{"compound": "C8H5N4NaO4", "space_group": "P-1", "method": "r²SCAN+rVV10", "gap slope with pressure [meV/GPa]": -17.6, "calculated gap slope with log volume [eV]": 0.26, "calculated least direct gap slope with log volume [eV]": 0.25, "hydrostatic bulk modulus [GPa]": 14.9}
{"compound": "silver nitrite (AgNO2)", "space_group": "C2", "method": "r²SCAN+rVV10", "gap slope with pressure [meV/GPa]": -76.0, "calculated gap slope with log volume [eV]": 2.87, "calculated least direct gap slope with log volume [eV]": 3.02, "hydrostatic bulk modulus [GPa]": 37.7}
{"compound": "CuCo4GaSe8", "space_group": "F-43m", "method": "r2SCAN", "gap slope with pressure [meV/GPa]": -0.4, "calculated gap slope with log volume [eV]": 0.04, "calculated least direct gap slope with log volume [eV]": -0.88, "hydrostatic bulk modulus [GPa]": 96.9}
{"compound": "K3Sn(HF2)F6", "space_group": "C2/c", "method": "r2SCAN", "gap slope with pressure [meV/GPa]": 60.6, "calculated gap slope with log volume [eV]": -1.51, "calculated least direct gap slope with log volume [eV]": -1.50, "hydrostatic bulk modulus [GPa]": 25.0}
{"compound": "Ca(OH)I", "space_group": "C2/m", "method": "r²SCAN+rVV10", "gap slope with pressure [meV/GPa]": 164, "calculated gap slope with log volume [eV]": -4.94, "calculated least direct gap slope with log volume [eV]": -4.95, "hydrostatic bulk modulus [GPa]": 30.2}
{"compound": "KHg2(SO3)Cl3", "space_group": "Cmc2_1", "method": "r²SCAN+rVV10", "gap slope with pressure [meV/GPa]": -14.6, "calculated gap slope with log volume [eV]": 0.27, "calculated least direct gap slope with log volume [eV]": 0.07, "hydrostatic bulk modulus [GPa]": 18.7}
{"compound": "Sc2TeSe2", "space_group": "Immm", "method": "r²SCAN+rVV10", "gap slope with pressure [meV/GPa]": -98.9, "calculated gap slope with log volume [eV]": 4.56, "calculated least direct gap slope with log volume [eV]": 1.51, "hydrostatic bulk modulus [GPa]": 46.1}
{"compound": "La5CoRe3O16", "space_group": "P-1", "method": "r²SCAN+U", "gap slope with pressure [meV/GPa]": -5.1, "calculated gap slope with log volume [eV]": 0.76, "calculated least direct gap slope with log volume [eV]": 0.50, "log moment slope with log volume": 0.12, "hydrostatic bulk modulus [GPa]": 150}